crystal; case; functional; remark; effective U of the defect [eV]
peroxide O-O bond arising from self-trapping of holes (net charge +2) in the amorphous Ga2O3 network; on atoms at most a few Å from an O site at the VB maximum, starting Ga–O bond distances 1.80/1.87/2.13 Å; HSE06 (relaxed in HSE06); "a learned potential made the glass; not checked against measurements, and a related check on crystals missed; one site in one model"; -0.87